Crystal & Symmetry & Case & Theory & Remark & Result \\
\hline
GaAl2Bi3 & Pmn21 & - & PET-OMat-S (machine-learned potential) & metallic, and in good metals electrons carry most of the heat; the lattice part leaves out scattering by electrons, so may be too high & wavenumber of the lowest-lying optical phonon at the Brillouin zone centre (negative if imaginary) 29.82 1/cm; average κL at 300 K 10.28 W/(m K); average lattice thermal conductivity of the isotopically pure crystal at 300 K 10.29 W/(m K) \\
SrScAgS3 & Cmcm & - & PBEsol & - & wavenumber of the lowest-lying optical phonon at the Brillouin zone centre (negative if imaginary) 53.42 1/cm; mean electronic dielectric constant ε∞ 7.733; n_avg (long-wavelength limit, mean over directions) 2.781 \\
Hf2RuCu & Fm-3m & +1.6% uniaxial strain parallel to [110] & PET-OMAD-S (machine-learned potential) & - & wavenumber of the lowest-lying optical phonon at the Brillouin zone centre (negative if imaginary) 83.52 1/cm \\
SrSnTeO6 & P312 & - & vdW-DF2 & - & wavenumber of the lowest-lying optical phonon at the Brillouin zone centre (negative if imaginary) 118.8 1/cm \\
infinite-layer SrCuO2 & - & +0.8% equibiaxial strain in (001) & LDA & - & wavenumber of the lowest-lying optical phonon at the Brillouin zone centre (negative if imaginary) 152.7 1/cm \\
Ga4Te3Se & P3m1 & - & rVV10 & - & wavenumber of the lowest-lying optical phonon at the Brillouin zone centre (negative if imaginary) 16.80 1/cm \\
CaY2InN & P4/mmm & - & SevenNet-0 (machine-learned potential) & - & wavenumber of the lowest-lying optical phonon at the Brillouin zone centre (negative if imaginary) 61.43 1/cm \\
LaMgZn2Al2 & P-3m1 & - & PBEsol & - & wavenumber of the lowest-lying optical phonon at the Brillouin zone centre (negative if imaginary) 69.17 1/cm; phonon-induced electrical resistivity parallel to the basal plane at 300 K 37.59 uOhm cm; c-axis ρe-ph at 300 K 29.70 uOhm cm; electron-phonon coupling parameter 0.683; mean free path le of conduction electrons at 300 K 5.823 nm \\